Computed values

- Hf1 In1 Mg2 [P4/mmm], neutral missing Mg atom, 32-atom cell: r2SCAN density of states within about 0.4 eV of the Fermi level 0.448 states/eV per atom
- Ca1 Cs2 F4 [I4/mmm], (001) surface, 22.1 Å film: LDA ionization potential 6.05 eV
- Ge1 Sb1 Y2, (001) slab, about 8 Å thick (on the ordered crystal's own axes), with Lu for the outermost Y: r2SCAN work function 3.63 eV
- Rh1 Ta4 [I4/m]: r2SCAN lattice constant a 7.176 Å, lattice constant c 3.316 Å, density 16.08 g/cm³, mean distance to the nearest neighbour 2.799 Å, shortest distance between two atoms 2.799 Å